platinum (Pt) (Fm-3m, No. 225), Li substituting for Pt at the unstable stacking fault for 1/6[11-2] slip on (111) | r2SCAN meta-GGA | Bader charge on Li at the site closest to the fault plane 0.87 e | distance between lithium and its closest atom, for Li on the site nearest the fault plane 2.722 Å | Bader charge of Li far from the fault 0.87 e | d_NN(Li) far from the fault 2.73 Å | V_rel (far from the fault) -3.8 Å^3
gas-phase dissociative electron attachment e⁻ + (CH2SiH2)3 → C3H11Si3 (SMILES [CH]1[SiH2]C[SiH2]C[SiH2]1) + H⁻, parent molecule: 1,3,5-trisilacyclohexane | ωB97M-V//ωB97X-D3(BJ) (remark: not checked against measurements) | thermochemical reaction threshold ΔE(0 K) 3.44 eV
Si2H6(ads) → 2 SiH3(ads) on NiSi2(111) with Si termination | rev-vdW-DF2 (remark: this method missed its lab check; a lower path, on which other bonds change too, may exist) | forward activation barrier from the adsorbed reactant 0.83 eV | TS energy vs. gas-phase reactant 0.47 eV
cobalt metal (Co) (P6_3/mmc, No. 194), Ta replacing Co at the 1/3⟨11-20⟩(0001) edge dislocation, Burgers vector 1/3⟨11-20⟩, line along ⟨1-100⟩, glide plane (0001), one defect per 8.7 Å of line | r²SCAN on RPBE geometries (remark: this method missed its lab check in other metals; this method wrongly puts fcc cobalt below hcp) | binding energy to the dislocation (positive = attractive) 0.32 eV
gas-phase ligand exchange Ir(EtCp)(cod) + Al(CH3)3 → Ir(CH3)(cod) + Al(EtCp)(CH3)2, cod: 1,5-cyclooctadiene | transition-state theory with Eckart tunneling on r²SCAN-D4//ωB97X-D3(BJ) (remark: not checked against measurements) | log₁₀ of the second-order rate constant (cm³ molecule⁻¹ s⁻¹) in the infinite-pressure limit at 100 °C -31.0 | log₁₀ of the second-order rate constant (cm³ molecule⁻¹ s⁻¹) in the infinite-pressure limit at 200 °C -26.3 | log₁₀ of the second-order rate constant (cm³ molecule⁻¹ s⁻¹) in the infinite-pressure limit at 300 °C -24.2 | log₁₀ of the second-order rate constant (cm³ molecule⁻¹ s⁻¹) in the infinite-pressure limit at 400 °C -22.9
clean (110) surface of tungsten, C atom (in C2H6Al; bonded to 3 H and Al, and to W of the surface) of reacted AlMe2Cl (split into C2H6Al (on W) and Cl (on W)), coverage 0.88 per nm² | PBEsol ΔSCF on r²SCAN+rVV10 geometries (remark: its lab check passed, but had no case like this; other products may be lower) | C 1s core-electron binding energy (CEBE) from E_F on a scale anchored to one measured line 283.50 eV
bare Pnma-NiSi(010) (shortest cell edge along b), surface Ni atom (bonded to 4 Si, and to I of the adsorbate; 0.1 Å above the adsorbate-free surface's top heavy atom) beside reacted SiH2I2 (split into SiH2 (on Ni and Si), I (on Ni) and I (on Si)), coverage 0.89 per nm² | r²SCAN ΔSCF on r²SCAN+rVV10 geometries (remark: its lab check passed, but had no case like this; the thin slab distorts; the surface is metastable, as it has a lower form; its calibration, in a metal, may not carry over; other products may be lower) | Ni 2p3/2 core-electron binding energy (CEBE) from E_F on a scale anchored to one measured line 852.91 eV
gallium(III) antimonide (GaSb) (F-43m, No. 216), Cu_i at a (110) anti-phase boundary (APB), charge +1 | r²SCAN (VASP) | net atomic charge of Cu from Bader analysis, lowest-energy site in the fault 0.1 e | minimum Cu–Ga separation for the most stable site within the fault 2.615 Å | Bader charge of Cu far from the fault 0.1 e | shortest nearest-neighbour distance d(Cu–Ga) at a site remote from the fault 2.579 Å
LaPt (Cmcm, No. 63) | r²SCAN with spin–orbit coupling + Boltzmann transport (remark: the same calculation in r2SCAN missed its lab check) | ρ_a(373 K), phonon-limited 27.3 μΩ cm | b-axis phonon-limited resistivity at 373 K 42.8 μΩ cm | c-axis phonon-limited resistivity at 373 K 20.2 μΩ cm | direction-averaged phonon-limited resistivity at 373 K 27.4 μΩ cm
cation-deficient wurtzite Al0.75Sc0.25N with 2.08% of cation sites vacant to compensate Hf on 6.25% of cation sites, (0001) film at +2% biaxial strain, one quasi-random Al32Sc12Hf3N48 cell | DFT (PBEsol) (remark: not checked against measurements) | ε_11^S (static, ⊥ c) 10.31 | clamped static relative permittivity along the c axis 19.53
gallium zinc oxide (amorphous, 1 Ga per 2 Zn), O atom (bonded to 1 Ga and 3 Zn; 3.55 Å from the defect) at interstitial H (charge +1; as a hydroxyl; nearest metals Ga at 2.4 Å, Zn at 2.5 Å, Zn at 2.6 Å, Ga at 2.8 Å and Zn at 3.1 Å) | r2SCAN meta-GGA (remark: such values missed their lab check; a learned potential made the glass) | oxygen-17 quadrupolar coupling C_Q -2.60 MHz | EFG asymmetry parameter η 0.81
Cl on O's site in amorphous In-Zn oxide (In:Zn = 1:3), mean over sites, Fermi level at the conduction band minimum, against ½Cl2 and ½O2 | HSE06 hybrid DFT (remark: a learned potential made the glass; not checked against measurements; some sites trap no further electrons) | E^f (q = +1) 1.43 eV
(101) surface of α-cristobalite SiO2 with a single-silanol density of 4.9 nm⁻², N atom (in C6H20HfN3O3Zr; bonded to 2 C and Hf; accepting an H bond from O; one of 3 alike) of the adsorbed product of the step Zr-O-H* + Hf(NMe2)4 → Zr-O-Hf(NMe2)3* + HNMe2 (earlier: ZrCl4 binds at O-H and loses Cl as HCl, then H2O replaces the grafted group's Cl with OH, releasing HCl (three times)), coverage 0.61 per nm² | HSE06 ΔSCF on r²SCAN+rVV10 geometries (remark: not checked against measurements; the product may have lower forms) | N 1s XPS peak shift in binding energy, with N bonded to 2 C and one Hf in vapor-phase Hf(NMe2)4 set to zero 0.05 eV
second transition state in the aqueous cleavage of the Si-O bond of Si(CH3)3-OSiH3 (a cluster model of a low-k organosilicate) by F⁻, 3 further explicit waters, etchant at 1 mol/L, associative path; at this point: Si-O breaks | ωB97M-V/SMD//B3LYP-D4 | Si-O WBO (bond to leaving group) 0.23 | intrinsic atomic orbital partial charge on the central silicon atom 1.58 e | net atomic charge of the leaving O from IAO population analysis -1.02 e
bare Cu2O(111), ordered monolayer of the phosphonic acid C11H25O4P (R-PO(OH)2 → RPO3H* + H*, R = 11-hydroxyundecyl, H* on a surface anion), 4.84 molecules per nm², 3 per cell | r²SCAN+rVV10 on rev-vdW-DF2 geometries (remark: not checked against measurements; a non-stoichiometric surface may be more stable; not every molecule is bonded to the surface; protons moved, so the layer isn't quite the equation's product; includes a rearrangement of the surface) | grafting energy per molecule from the vapour onto the ungrafted surface (favourable when negative) -3.09 eV
low-density a-InGaZnO4 model with ρ = 5.53 g·cm⁻³, In atom (neighbours O at 2.00, 2.08, 2.14, 2.15 and 2.65 Å; nearest metal In at 3.11 Å; 4.82 Å from the defect) at an O vacancy (charge +1; the missing O was bonded to 2 Ga and 3 Zn; nearest metals Ga at 1.6 Å, Zn at 2.3 Å, Zn at 2.4 Å, Ga at 2.4 Å and Zn at 2.4 Å) | r2SCAN meta-GGA (remark: a learned potential made the glass; this form is never the stable one in HSE06) | local s spin magnetization inside the PAW sphere 0.002 electrons | on-site p spin magnetisation within the PAW radius 0.001 electrons | d-projected spin population within the atomic PAW sphere 0.000 electrons